Calculated properties

1. thermal ALD of ScSi on Sc/Si-terminated ScSi(010) (axes c < a < b) from Sc(acac)3, then SiHCl3, then H2, doses: 10 Pa for 2 s then 100 Pa for 10 s then 100 Pa for 10 s, with 5 s purges, acac: acetylacetonate: a mean-field microkinetic model on rev-vdW-DF2 (worse than guessing on published processes) (remark: this model missed its lab check; the model has no silicide that is richer in Si; the precursor already loosens a ligand as it lands; the model has no sink for the precursor's carbon, so any that stays limits growth; some by-products' volatility is assumed; saturation is unsure, as dense layers rebuild the surface; no growth of ScSi, with solid C favoured; that may be false, as this functional puts deposition too far uphill) net Sc growth per cycle (200 °C) 0.00 atoms/nm², net Sc growth per cycle (300 °C) 0.00 atoms/nm²